DFT-r2SCAN gives Mn3Sn2Ge (P6/mmm) a net magnetization of 0.81 T, an absolute spin polarisation at the Fermi level of 26 % and an energetic preference for ferromagnetism over the lowest-lying alternative ordering of 7 meV per magnetic atom. DFT-r2SCAN predicts that Sc11Cu4Al9 (Cmmm) has a cell volume per atom of 18.3 Å^3/atom. DFT-r2SCAN predicts that the (2-1-12) Zr2O surface (#149) has a surface energy σ of 1.83 J m⁻². r2SCAN+U predicts that MgCrO4 (Cmcm) has a shear elastic modulus of 48 GPa and a Young's modulus of 118 GPa. DFT-PBEsol gives Tm3B5O12 (#53) (remark: 4f moments left out) a net magnetization of 0.00 μB per atom. DFT-r2SCAN predicts that MgInAlTe4 (I-4) has a calculated direct gap Eg^dir of 2.07 eV. Boltzmann equation in PET-MAD, on a structure that the potential relaxed and DFT didn't predicts that defect chalcopyrite zinc aluminum telluride (temperature: 300) has a coherence (tunnelling) conductivity normalised to total κL at room temperature (BTE, MLIP force constants) of 1.00 %, a Γ_4ph/Γ_total of heat-carrying modes (300 K, BTE, ML potential) of 8.0 %, a MLIP-BTE mean free path Λ50 at 50% thermal conductivity accumulation at room temperature of 110.2 nm, a lattice thermal conductivity κa at room temperature (Boltzmann transport, ML potential) of 6.43 W/(m K), a κL along b at room temperature (BTE, MLIP) of 6.43 W/(m K) and a c-axis κ_lat at room temperature from Boltzmann transport with a machine-learned force field of 7.10 W/(m K). r2SCAN, with independent particles gives RbAu4Sb4 (P42/nmc) a k (film, λ = 248 nm) of 2.01 and an optical constant n of the film at a wavelength of 248 nm of 1.27. DFT-HSE06 predicts that WHo6O12 (#148) (remark: 4f levels left out) has a calculated direct gap Eg^dir of 4.67 eV and a calculated fundamental gap including spin–orbit effects of 4.49 eV. DFT-r2SCAN gives Al4Ca3Si6 (#164) a mass density of 2.41 g/cm^3, a formation energy with respect to competing phases of 17 meV/atom, an E_coh of 4.10 eV/atom and a DOS at EF of 0.12 per eV per atom. DFT-r2SCAN gives the (01-15) Zr4ScTe8 surface (#166) a surface energy σ of 0.38 J m⁻². DFT-r2SCAN predicts that ZnEr2Ge3 (#62) (remark: 4f moments left out) has a net magnetization of 0.00 μB per atom. DFT-r2SCAN gives Sc4Y3LaO12 (#6) a mass density of 5.15 g/cm^3, a formation energy with respect to competing phases of 20 meV/atom and an E_coh of 7.16 eV/atom. DFT-r2SCAN gives the (2 0 1) Hf3As2 surface (#62) a work function of 3.78 eV. DFT-r2SCAN predicts that Sc2TaCo3 (Cmmm) has an E_f of -0.30 eV/atom. Slack's formula on r2SCAN's elastic constants gives Lu2Hf2O7 (lutetium hafnate) (#12) a phonon thermal conductivity at room temperature (Slack model) of 0.9 W/(m K). DFT-r2SCAN predicts that CsCl-type AlDy has a r2SCAN resistivity of a square wire of width 8 nm at room temperature, including any spin-orbit correction of 47.4 μΩ-cm, a Drude relaxation time at room temperature (r2SCAN, with any spin-orbit correction) of 14.2 fs, an electrical resistivity due to phonon scattering at 77 K in the Ziman approximation, using r2SCAN with any correction for spin-orbit interaction of 4.50 μΩ-cm, an intraband plasma energy at the r2SCAN level of 3.89 eV, a phonon-limited TCR at room temperature (r2SCAN, including any SOC correction) of 0.352 % per K and a resistivity anisotropy ρ_max/ρ_min (r2SCAN, with any spin-orbit correction) of 1.00. derived from AMSET without the carriers' screening of phonons (r2SCAN's bands fitted to HSE06's, with spin-orbit coupling), and from the phonons' Boltzmann equation (r2SCAN) predicts that Cu2MgGeTe4 (I-42m) has a peak n-type ZT at room temperature with the calculated lattice thermal conductivity of 0.0903. PBEsol, with HSE06's band energies gives GaInTe3 (#9) a magnitude of the Seebeck coefficient at a hole concentration of 10¹⁸ cm⁻³ in that model of 370 μV K⁻¹, a density of states effective mass m*d of holes from HSE06 bands of 0.41 m_0, a weighted electron mobility μ(m*_DOS/me)^(3/2) of 99 cm²/Vs, a μ(m*_DOS/m0)^(3/2) for holes of 42 cm²/Vs and an ambipolar electron-hole mobility of 173.7 cm²/Vs. DFT-HSE06 predicts that Be2GeSiN4 (#82) has a calculated band gap Eg of 4.72 eV. DFT-r2SCAN predicts that Ga2Sr3O6 (#139) has a net magnetization of 0.00 μB per atom. DFT-r2SCAN gives Pt3CeB (#99) (remark: the magnetic order is undecided) a net magnetization of 0.18 μB per atom. r2SCAN+rVV10 gives Sc5SbSe4 (#71) a mass density of 5.19 g/cm^3, a formation energy with respect to competing phases of 44 meV/atom, an E_coh of 5.13 eV/atom and a DOS at EF of 0.56 per eV per atom. DFT-HSE06 predicts that PbGe2I6 (P-31m) (carriers: holes) has a minimum vertical separation between the two highest valence bands near the VBM (HSE06) of 0.27 eV and an in-plane averaged mh* at the HSE06 level of 1.047 m_0.